[r²SCAN] Th2NiP2 (10-11) (P63/mmc), without spin polarization: E_surf = 1.53 J m⁻²
[r²SCAN] V3W2B4C3 (P-6m2), (20-25) surface: E_surf = 3.18 J m⁻²
[r²SCAN] Ni12Ga7GeAs4 (101) (P1), without spin polarization: E_surf = 1.45 J m⁻²
[r²SCAN] ordered K0.75Li0.25Ge (100) (Pnma) (remark: perhaps lowered by a distortion): E_surf = 0.39 J m⁻²